[r2SCAN+rVV10] NbTiSe3Te (P3m1, #156) (remark: doubtful: the average over energy may be far from the value at the Fermi level itself, and can even change the other way): N(E) within ~0.2 eV of EF = 0.758 states/eV per atom
[WC] TaNbC (tantalum niobium carbide) (P3m1, #156): N(E) within ~0.2 eV of EF = 0.299 states/eV per atom, mean carrier speed at the Fermi energy = 3.464 10⁵ m/s
[DFT (r2SCAN)] V2Se5 (vanadium selenide) (I4/mmm, #139), at a pressure of 6 GPa (remark: doubtful: the k-mesh, or the interpolation on it, may be too coarse): N(E) within ~0.2 eV of EF = 0.646 states/eV per atom
[DFT (r2SCAN)] Ru: N(E) within ~0.2 eV of EF = 0.731 states/eV per atom, mean carrier speed at the Fermi energy = 7.287 10⁵ m/s
[DFT (r2SCAN)] LuPdZnAl (F-43m): N(E) within ~0.2 eV of EF = 0.377 states/eV per atom, mean carrier speed at the Fermi energy = 6.646 10⁵ m/s
[DFT (LDA)] Li-Bi compound LiBi (P4/mmm, #123): N(E) within ~0.2 eV of EF = 0.311 states/eV per atom, mean carrier speed at the Fermi energy = 13.95 10⁵ m/s
[DFT (LDA)] Ti4CN3 (Pmmm, #47), biaxial ε∥ = -1%, (010) plane: N(E) within ~0.2 eV of EF = 0.372 states/eV per atom, strain energy per atom = 4.492 meV/atom, average in-plane normal stress (+ tensile, − compressive) = -7.375 GPa
[DFT (PBE)] Mo3CrN4 (molybdenum chromium nitride) (P2/m, #10) (remark: doubtful): N(E) within ~0.2 eV of EF = 0.524 states/eV per atom
[vdW-DF2] hcp Mg: N(E) within ~0.2 eV of EF = 0.384 states/eV per atom, mean carrier speed at the Fermi energy = 10.37 10⁵ m/s, polycrystalline shear modulus in the Voigt-Reuss-Hill approximation = 19.25 GPa, Hill-averaged Young's modulus = 48.81 GPa, elastic stiffness c11 = 59.79 GPa, elastic stiffness c12 = 23.79 GPa; vs measured: shear modulus = 16.7 GPa (hcp, single crystal, minimum over crystal directions), Young's modulus = 45 GPa (soft), C11 = 59.2 GPa (hexagonal, single crystal, 298 K, adiabatic), C12 = 25.7 GPa (single crystal)
[DFT (LDA)] Y-Cd compound YCd3 (Fm-3m, #225), at a pressure of 4 GPa: N(E) within ~0.2 eV of EF = 0.295 states/eV per atom, mean carrier speed at the Fermi energy = 8.741 10⁵ m/s
[DFT (PBE)] Fe-Co-Ni compound Fe5Co2Ni3 (P2/m, #10), +2% axial strain in the [010] direction: N(E) within ~0.2 eV of EF = 0.943 states/eV per atom, DOS spin polarization near EF = -50.20 %, largest on-site spin moment = 2.597 μB
[GFN1-xTB (tight binding)] Ge5SiC2 (R3m, #160), (0001) biaxial strain, ε∥ = +2%, ε⊥ = 0: N(E) within ~0.2 eV of EF = 0.090 states/eV per atom, strain energy per atom = 9.369 meV/atom, average in-plane normal stress (+ tensile, − compressive) = 3.950 GPa